Calculations on Se on O's site in bixbyite In2O3 (space group Ia-3) (charge +1, spin 1/2, about C1 symmetry, nucleus: In with 6 O at 2.16 to 2.22 Å, 3.44 Å from the atom with the most spin) with HSE (remark: this charge is never the stable one; the isotropic part lacks core polarization) yield a principal ¹¹⁵In hyperfine coupling constant of smallest magnitude of -53.3 MHz, an A(¹¹⁵In) principal value (second largest in magnitude) of -54.2 MHz and an A(¹¹⁵In) principal value (largest in magnitude) of -57.4 MHz.
With HSE, we obtain for Mn on In's site in zinc-blende InP (space group F-43m) (charge -1, spin 5/2, about Td symmetry, nucleus: In with 4 P at 2.55 to 2.56 Å, 8.35 Å from the atom with the most spin, mean of 12 alike) (remark: the isotropic part lacks core polarization) a principal ¹¹⁵In hyperfine coupling constant of smallest magnitude of 1.61 MHz, an A(¹¹⁵In) principal value (second largest in magnitude) of 1.61 MHz and an A(¹¹⁵In) principal value (largest in magnitude) of 1.85 MHz.